Calculations on CoAgAl2 (P4/mmm) (at 6 GPa) with PBEsol yield a net magnetic moment μ of 0.1 μB per atom.

With PBE+U, we obtain for Eu2Os3B5 (C2) a net magnetic moment μ of 1.4 μB per atom.

With AM05, we obtain for Fe4P (P-43m, #215) a net magnetic moment μ of 1.6 μB per atom.

Calculations on Ba2SrVO5 (I4/mcm) with PBE+U yield a net magnetic moment μ of 0.0 μB per atom.

Calculations on CrRb2F6 (Fm-3m, #225) ((001) in-plane biaxial strain of +3%) with revTPSS yield a net magnetic moment μ of 0.2 μB per atom.

With r2SCAN, we obtain for KCuVN2 (P-4m2) a net magnetic moment μ of 0.2 μB per atom.

With LDA, we obtain for La2MnAlO6 (P4/mmm) a net magnetic moment μ of 0.3 μB per atom.

With PBE, we obtain for MnRb2Se2 (Ibam, #72) ((100) in-plane biaxial strain of +1.2%) a net magnetic moment μ of 1.0 μB per atom.